First-principles data

PBEsol ΔSCF on r²SCAN+rVV10 geometries gives a surface Ge atom (bonded to H and 2 Ge, and to C of the adsorbate; 0.1 Å above the adsorbate-free surface's top heavy atom) beside reacted hexafluorobutadiene (inserted into a surface Ge-Si bond) on (2×1)-reconstructed Si₀.₅Ge₀.₅(100) with each dimer atom capped by a single H (coverage = 0.82/nm2) (remark: its lab check passed, but had no case like this; one random arrangement of the alloy; a 3p hole stands in for the 3d one; other products may be lower) a Ge 3d5/2 core-level binding energy (CLBE, from the surface's pre-adsorption vacuum level, aligned to one measured peak) of 34.09 eV and a Ge 3d5/2 CLS relative to the substrate component of 0.40 eV.

ωB97M-V//r²SCAN+rVV10 with a CCSD(T) cluster correction predicts that the etch step (*O)SiF3 + HCl(g) → *OH + SiClF3(g) (HCl breaking the last Si-O back bond; once the site has reacted with 2 HF) on amorphous SiO₂ with an OH coverage of 4.1 nm⁻² (initial Si site coordination: 3 F at 1.57/1.57/1.57 Å + 1 O at 1.59 Å, A_cell = 1.45 nm²) (remark: not checked against measurements; a better way to the gas may need less; one patch of a glass that a learned potential made; one site of one small amorphous model; the surface is metastable, as it has a lower form) has a desorption energy of the product molecule of 0.34 eV.

DFT (r2SCAN) predicts that an In atom (bonded to 5 O; to 4 O without the defect; 2.88 Å from the defect) at interstitial H (charge -1; as a hydroxyl; nearest metals Ga at 2.6 Å, In at 2.7 Å, In at 2.7 Å, In at 2.9 Å and Zn at 3.0 Å) in amorphous InGaZnO₄ with a low mass density of 5.24 g cm⁻³ (remark: such values missed their lab check, which had only other elements; a learned potential made the glass; metals trap two of the electrons, and in HSE06 such forms are almost never as stable as charge +1; includes a lasting rearrangement of the glass; the sign means little, as η is near 1) has a ¹¹⁵In NMR quadrupolar coupling parameter C_Q of 243 MHz and an asymmetry parameter η of the electric field gradient tensor of 0.99.

hybrid DFT (HSE06) predicts that the point defect Zn_Si in silicon (charge -1, spin 1/2, about Cs symmetry, nucleus: Si with 4 Si at 2.36 Å, 5.94 Å from the atom with the most spin, mean of 2 alike) (remark: the isotropic part lacks core polarization) has a ²⁹Si principal hyperfine coupling constant (smallest in magnitude) of -8.43 MHz, a ²⁹Si hyperfine parameter A_2 (principal values ordered by magnitude) of -8.91 MHz and a ²⁹Si principal hyperfine coupling constant of largest magnitude of -21.4 MHz.

ωB97M-V/SMD//B3LYP-D4 with no outer waters gives aqueous [La(H3SiO4)(H2O)7]²⁺ (square antiprismatic, singlet, ligand bound by 1 O, protonated at O ×3; ligand, in any protonation state: silicate) a La–O(ligand) WBI of 0.50, a lowest La–OH2 Wiberg bond index of 0.23 and a largest Wiberg index between lanthanum and any aqua ligand of 0.26.

RPBE//rev-vdW-DF2 predicts that AlHCl₂(ads) → AlHCl(ads) + Cl(ads) on the Ni(111) surface (remark: this method puts whole depositions too far uphill) has an energy of reaction with all species adsorbed separately of -0.10 eV.

LAK on r²SCAN geometries gives a Zn atom (neighbours O at 1.90, 1.99 and 2.09 Å; H at 1.65 Å; nearest metal Zn at 2.77 Å; 1.65 Å from the defect) at an O vacancy holding one H (charge +1; as H on metal; the missing O was bonded to 1 In, 1 Ga and 2 Zn; nearest metals Zn at 2.0 Å, Zn at 2.0 Å, In at 2.5 Å, Ga at 2.9 Å and Ga at 3.2 Å) in amorphous In-Ga-Zn oxide (In:Ga:Zn = 3:1:2) (remark: such values missed their lab check; a learned potential made the glass) a ⁶⁷Zn NQCC (C_Q) of 20.1 MHz and an asymmetry parameter η of the electric field gradient tensor of 0.48.

ωB97M(2)//PBE0-D3(BJ) gives the gas-phase reaction Rh(CH2CHCH2)(CO)2 → Rh(CH2CHCH2)(CO) + CO (remark: not checked against measurements) a molar enthalpy of reaction at 298 K of 194.1 kJ mol⁻¹.

RPBE//rev-vdW-DF2 gives AlH(N(CH₃)₂)* decomposition to AlH* and N(CH₃)₂* over Mo(110) (remark: a bond is so stretched that an adsorbate may be little more than its pieces; the barrier may be far too high, as the path may not begin at the reactant's lowest pose) an activation energy from the adsorbed reactant of 0.56 eV.

DFT (r2SCAN) gives an O atom (bonded to 1 In and 2 Ga; 3.46 Å from the defect) at interstitial H (charge +1; as a hydroxyl; nearest metals Ga at 2.4 Å, Ga at 2.5 Å, In at 2.6 Å, In at 2.9 Å and In at 3.1 Å) in amorphous ternary oxide containing indium and gallium in a mole ratio of 1 to 2 (remark: not checked against measurements; a learned potential made the glass; without the cell's charged background, about 0.2 eV higher per unit of positive charge; with the core hole its sign may differ) an initial-state O 1s core-level binding energy shift relative to the O average in the defect-free film of 0.44 eV and a defect-induced initial-state shift in the O 1s binding energy of the same atom of 0.42 eV.

rev-vdW-DF2 predicts that the reaction Ru(CH3NC(CH3)NCH2)(Me-amd)(CO)2* → Ru(Me-amd)(CO)2* + CH3NC(CH3)NCH2* on Ru(10-15) (Me-amd: N,N'-dimethylacetamidinate) (remark: this method puts whole depositions too far uphill) has an energy of reaction with all species adsorbed separately of -1.42 eV.

DFT (r2SCAN) gives Ag solute in the Σ19 (331)/[11̄0] symmetrical tilt grain boundary of fcc Cu (solute coverage of one atom per 1.11 nm²) (remark: only its sign was checked against measurements) an effect of solute on work of separation, per solute atom, Rice-Wang (positive = cohesion-enhancing, negative = embrittling), ground-state solute site on either fracture surface of -0.42 eV and a change in ideal work of separation per area, solute in its most stable free-surface site on either side of -0.06 J m⁻².